Simulation summary

WC gives MgCdAlIn3S8 [R3m] (remark: doubtful: it includes the strain energy of another functional's geometry) an energy of mixing from MgCdIn4S8 and MgCdAl4S8 in the F-43m structure of 10.24 meV/atom.